{"formula": "TaZr4W5", "sg": "P4/mmm", "case": "lattice fixed to that of TaNb4W5", "xc": "DFT-LDA", "D(E) averaged from about 0.2 eV below to about 0.2 eV above EF [states/eV per atom]": 1.287}
{"formula": "CrRu2Ir6", "sg": "C2/m", "case": "-0.8% (001) biaxial strain", "xc": "DFT (PBEsol)", "volume [A^3/atom]": 13.5}
{"formula": "Mg3S2Se", "sg": "P-4m2", "xc": "DFT (r2SCAN)", "enthalpy of formation [eV atom⁻¹]": -1.59}
{"formula": "Ti2SiPTe2", "sg": "P-4m2", "xc": "DFT-LDA", "volume [A^3/atom]": 19.3}
{"formula": "TaFe6Zn", "sg": "P4/mmm", "xc": "PET-OMat-S (machine-learned potential)", "volume [A^3/atom]": 12.5}
{"formula": "Ru5Mo3", "sg": "P4/mmm", "xc": "hybrid DFT (HSE06)", "remark": "doubtful: the cell is unstable against strain in DFT", "C44 [GPa]": 126.8, "isotropic Poisson ratio (VRH)": 0.402}
{"formula": "Tl2TaSCl5", "sg": "I4mm", "xc": "PET-MAD-S 1.6 (machine-learned potential)", "remark": "without LO-TO splitting", "highest Γ-point phonon frequency [1/cm]": 456}
{"formula": "Zr2TiVS8", "sg": "P-3m1", "case": "pressurized to 2 GPa", "xc": "rev-vdW-DF2", "volume [A^3/atom]": 19.2}